Calculations on Sn3Si in P3m1 with PBE yield an enthalpy of formation of 0.1 eV per atom.
With PET-MAD-S 1.6 (machine-learned potential), we obtain for ordered Si<sub>0.5</sub>Ge<sub>0.5</sub> in I-4m2 an enthalpy of formation of 0.0 eV per atom.